Simulation summary

## distrontium stannate in Cmce
r2SCAN results
Sn 5s PDOS per atom integrated over occupied states: 0.6
occupied Sn 5s band centre relative to the VBM: -6.17 eV
Sn 5p PDOS per atom integrated over occupied states: 0.9
occupied Sn 5p band centre relative to the VBM: -3.37 eV
O 2p PDOS per atom integrated over occupied states: 5.2
occupied O 2p band centre relative to the VBM: -1.36 eV

## La2Ir4Ge3As in P-4m2
r2SCAN results
La 5d PDOS per atom integrated over occupied states: 2.2
DOS-weighted average of E − E<sub>F</sub> over occupied La 5d states: -2.99 eV
La 4f PDOS per atom integrated over occupied states: 0.2
DOS-weighted average of E − E<sub>F</sub> over occupied La 4f states: -2.03 eV
Ir 5d PDOS per atom integrated over occupied states: 8.0
DOS-weighted average of E − E<sub>F</sub> over occupied Ir 5d states: -3.06 eV

## Y<sub>4</sub>ScTe<sub>5</sub> in I4/m
r2SCAN+rVV10 results
Y 4d PDOS per atom integrated over occupied states: 2.3
Sc 3d PDOS per atom integrated over occupied states: 2.0
DOS-weighted average of E − E<sub>F</sub> over occupied Sc 3d states: -2.65 eV
Te 5s PDOS per atom integrated over occupied states: 1.6
DOS-weighted average of E − E<sub>F</sub> over occupied Te 5s states: -12.96 eV
Te 5p PDOS per atom integrated over occupied states: 4.5

## POF in Pna2<sub>1</sub>
r2SCAN+rVV10 results
P 3p PDOS per atom integrated over occupied states: 1.7
occupied P 3p band centre relative to the VBM: -4.73 eV
O 2p PDOS per atom integrated over occupied states: 4.6
occupied O 2p band centre relative to the VBM: -5.15 eV
F 2p PDOS per atom integrated over occupied states: 5.4
occupied F 2p band centre relative to the VBM: -6.16 eV

## Cs<sub>4</sub>NaHf<sub>3</sub>H<sub>2</sub>F<sub>19</sub> in P2<sub>1</sub>/m
r2SCAN results
F 2p PDOS per atom integrated over occupied states: 5.6
occupied F 2p band centre relative to the VBM: -1.41 eV

## Ta<sub>5</sub>AuS in F-43m
r2SCAN results
Ta 5d PDOS per atom integrated over occupied states: 4.0
DOS-weighted average of E − E<sub>F</sub> over occupied Ta 5d states: -2.45 eV
Au 5d PDOS per atom integrated over occupied states: 9.4
DOS-weighted average of E − E<sub>F</sub> over occupied Au 5d states: -5.66 eV
S 3p PDOS per atom integrated over occupied states: 4.4
DOS-weighted average of E − E<sub>F</sub> over occupied S 3p states: -6.66 eV

## C<sub>13</sub>H<sub>22</sub>O<sub>2</sub> in P2<sub>1</sub>
r2SCAN+rVV10 results
C 2p PDOS per atom integrated over occupied states: 3.0
occupied C 2p band centre relative to the VBM: -4.15 eV
H 1s PDOS per atom integrated over occupied states: 0.7
occupied H 1s band centre relative to the VBM: -4.72 eV
O 2p PDOS per atom integrated over occupied states: 4.8
occupied O 2p band centre relative to the VBM: -3.44 eV

## Rh<sub>4</sub>SnGe<sub>3</sub> in Pm
r2SCAN results
Ge 4s PDOS per atom integrated over occupied states: 1.4
DOS-weighted average of E − E<sub>F</sub> over occupied Ge 4s states: -8.91 eV
Ge 4p PDOS per atom integrated over occupied states: 2.6
DOS-weighted average of E − E<sub>F</sub> over occupied Ge 4p states: -3.60 eV

## SrPd4Cu2Ga in R-3m
r2SCAN results
Pd 4d PDOS per atom integrated over occupied states: 9.5
DOS-weighted average of E − E<sub>F</sub> over occupied Pd 4d states: -3.05 eV
Cu 3d PDOS per atom integrated over occupied states: 9.8
DOS-weighted average of E − E<sub>F</sub> over occupied Cu 3d states: -2.41 eV
Ga 4s PDOS per atom integrated over occupied states: 1.2
DOS-weighted average of E − E<sub>F</sub> over occupied Ga 4s states: -7.12 eV

## Ca<sub>2</sub>Zn<sub>3</sub>In in Cm
r2SCAN results
Zn 3d PDOS per atom integrated over occupied states: 10
DOS-weighted average of E − E<sub>F</sub> over occupied Zn 3d states: -7.29 eV
In 5s PDOS per atom integrated over occupied states: 1.6
DOS-weighted average of E − E<sub>F</sub> over occupied In 5s states: -5.61 eV
In 5p PDOS per atom integrated over occupied states: 3.6
DOS-weighted average of E − E<sub>F</sub> over occupied In 5p states: -1.97 eV

## LiSr<sub>3</sub>BiO<sub>6</sub> in C2/c
r2SCAN results
Bi 6s PDOS per atom integrated over occupied states: 0.9
occupied Bi 6s band centre relative to the VBM: -8.04 eV
Bi 6p PDOS per atom integrated over occupied states: 1.1
occupied Bi 6p band centre relative to the VBM: -3.37 eV
O 2p PDOS per atom integrated over occupied states: 5.2
occupied O 2p band centre relative to the VBM: -1.30 eV

## Tl<sub>2</sub>PbHgCl<sub>6</sub> in R3
r2SCAN+rVV10 results
Tl 6s PDOS per atom integrated over occupied states: 2.0
occupied Tl 6s band centre relative to the VBM: -3.35 eV
Tl 6p PDOS per atom integrated over occupied states: 0.7
Pb 6s PDOS per atom integrated over occupied states: 1.9
occupied Pb 6s band centre relative to the VBM: -6.17 eV
Pb 6p PDOS per atom integrated over occupied states: 1.3

## KNa<sub>2</sub>NpO<sub>5</sub> in Immm
r2SCAN results
O 2p PDOS per atom integrated over occupied states: 4.7
occupied O 2p band centre relative to the VBM: -2.07 eV

## ScHf2TiN4 in P2/m
r2SCAN results
Sc 3d PDOS per atom integrated over occupied states: 1.6
DOS-weighted average of E − E<sub>F</sub> over occupied Sc 3d states: -4.33 eV
Hf 5d PDOS per atom integrated over occupied states: 2.3
DOS-weighted average of E − E<sub>F</sub> over occupied Hf 5d states: -4.97 eV
Ti 3d PDOS per atom integrated over occupied states: 2.5
DOS-weighted average of E − E<sub>F</sub> over occupied Ti 3d states: -3.30 eV

## SrCrAmO<sub>4</sub> in I4mm
r2SCAN+U results
O 2p PDOS per atom integrated over occupied states: 5.0
occupied O 2p band centre relative to the VBM: -3.56 eV

## La3CoNi in C2/m
r2SCAN results
Ni 3d PDOS per atom integrated over occupied states: 8.9
DOS-weighted average of E − E<sub>F</sub> over occupied Ni 3d states: -1.86 eV